First-principles data

At the HISS level, BaCaTiSnO6 (space group F-43m, no. 216) (remark: doubtful: the cell and its end members may not have kept one structure) shows an energy relative to the composition-weighted average of Ba2TiSnO6 and Ca2TiSnO6 in their Fm-3m forms of 14.06 meV per atom.